Computed values

[r2SCAN] NbTa₄Mo [C2/m]: compression modulus = 207 GPa
[r2SCAN] sodium thioarsenate [I-42m]: V/N = 26.7 Å³/atom
[PBEsol] ZrCo₂SiGe [I4mm]: formation energy from the elements = -0.71 eV/atom
[r2SCAN] Ag₃Ru₄ [R-3m]: unit-cell parameter a = 2.745 Å, unit-cell edge length c = 48.82 Å, crystallographic density Dx = 11.38 g/cm3, average nearest-neighbour interatomic distance = 2.629 Å, distance from ruthenium to the closest atom in its first coordination shell = 2.542 Å, maximum first-shell Ru–neighbour separation r_max = 2.921 Å
[r2SCAN] V₂MnSn₅Si [C2]: N(E) within ~0.2 eV of EF = 0.540 states/eV per atom, electron spin polarization in an energy window around EF = 1.62 %, maximum site-projected spin moment = 3.638 μ_B
[PBEsol+DMFT] MoSbBi [C2/m]: maximum long-time d-shell magnetic moment in the paramagnetic phase = 0.090 μ_B, maximum equal-time d-shell moment = 1.765 μ_B, quasiparticle mass renormalization = 1.073
[B3LYP] ScSiGeTaO₈ [I-4m2]: calculated energy gap = 5.76 eV
[HISS] TiIrCu₄ [F-43m], +2.4% biaxial strain parallel to (001): N(E) within ~0.2 eV of EF = 0.622 states/eV per atom, E(ε) − E(0) = 13.03 meV per atom, average in-plane stress (tensile positive) = 6.730 GPa
[PBEsol] Fe₂Co₂Al₃Si [P4mm]: formation energy from the elements = -0.57 eV/atom
[BEEF-vdW] W₂FePt₉ [P4/mmm]: formation energy from the elements = -0.13 eV/atom
[LDA] HfSi₂C₃ [P3m1]: N(E) within ~0.2 eV of EF = 0.405 states/eV per atom
[MACE-MPA-0 (machine-learned potential)] YHfCoGe₂ [I-4m2] (remark: without LO-TO splitting): maximum zone-center phonon frequency (no LO-TO splitting) = 220 cm⁻¹
[LDA] Sc₃Ni₂Hg [P4/mmm]: V/N = 16.5 Å³/atom
[PBEsol] K2NaLaF6 [I4/m], -1.5% biaxial strain in the (001) plane: V/N = 17.3 Å³/atom
[PET-MAD-S 1.6+D3(BJ) (machine-learned potential)] PoBiBr [P3m1], +3% uniaxial strain along [11-20]: V/N = 35.5 Å³/atom
[LDA] TiSSe, freestanding sheet: calculated energy gap = 0.00 eV